## film of Nb5Si3(101) on Pd(111)
r2SCAN+rVV10 results
work of separation: 4.59 J/m²
shortest distance across: 2.38 Å
contact potential: -1.43 eV